Within PET-OMat-S (machine-learned potential), RhPd8 (I4/mmm) is found to have a C44 of 73.08 GPa, a polycrystalline Poisson's ratio ν (Hill average) of 0.360, a longitudinal wave velocity of the polycrystalline aggregate of 4.386 km s⁻¹, an aggregate shear-wave velocity VS of 2.049 km s⁻¹ and a Debye temperature from elastic wave velocities of 277.4 K.
Within HSEsol, the (100) surface of Cs2AgAuCl2Br4 (I4/mmm) (15.1 Å film) is found to have a computed smallest valence-to-conduction band gap at the same k-point of 1.896 eV.
Within HSE06, the point defect Ni_In in wolframite-type indium orthoniobate (1/4 substitution) is found to have a length of lattice vector a of 4.769 Å, a length of lattice vector b of 5.741 Å, a lattice parameter c of 5.108 Å, an average of the 6 shortest interatomic distances from the doping site of 2.040 Å and a per-atom volume change ΔV/V0 of -2.975 %.
The (111) surface of Ba2OsH6 (Fm-3m) (9.2 Å film) was studied in N12-SX, where its E_vac − E_CBM equals 1.12 eV.
AgCu2(110) (I4/mmm) (5.7 Å thick layer) was studied in HSE06 (remark: doubtful: it includes the strain energy of another functional's geometry), where its surface energy per unit area equals 1.08 J/m2.
A (101) film of Mg5PdAg4 (about 13 Å thick ({510} on the underlying cubic axes), with Au for the outermost Ag) was studied in r²SCAN, where its work function φ equals 3.80 eV.
The point defect Sc_Zn in LiNbO3-type zinc tin trioxide (R3c) (1/8 substitution) was studied in LDA (remark: doubtful: it includes the strain energy of another functional's geometry), where its ΔE_sub equals -4.53 eV.
Within PET-OMAD-S (machine-learned potential), Sc3Sn3Si2 (P-62m) is found to have a C44 of 29.76 GPa, a Γ-point frequency of the computational cell's topmost phonon branch of 280.9 cm⁻¹, a polycrystalline Poisson's ratio ν (Hill average) of 0.360, a longitudinal wave velocity of the polycrystalline aggregate of 4.297 km s⁻¹, an aggregate shear-wave velocity VS of 2.011 km s⁻¹ and a Debye temperature from elastic wave velocities of 246.3 K.
Within r²SCAN, LaYAgAl(110) (P4mm) (10.1 Å thick layer) is found to have an average nearest-neighbor distance of 3.047 Å, a film thickness (nucleus to nucleus) of 7.749 Å and a min. internuclear distance of 2.925 Å.
Within PBEsol, ordered W0.5Mo0.5(100) (P4/nmm) (6.7 Å thick layer) is found to have an average DOS within approximately ±0.2 eV of the Fermi level of 0.867 states/eV per atom.
The (100) surface of TiIrO4 (Pmn21) (9.2 Å film) was studied in PBEsol, where its average DOS within approximately ±0.2 eV of the Fermi level equals 0.487 states/eV per atom.
The point defect Ag_Pt (4-fold site) in Sr2RuPt3Ge4 (P-4m2) (1/9 substitution) was studied in r²SCAN, where its ΔE_sub equals 1.88 eV.